First-principles data

monoclinic Pd2Au8Zn [No. 12] by DFT-r2SCAN -> resistivity times mean free path along worst axis 11.1 ×10⁻¹⁶ Ω m²
monoclinic Sr2Mg2Zn [No. 15] by DFT-r2SCAN -> resistivity times mean free path along worst axis 39.8 ×10⁻¹⁶ Ω m²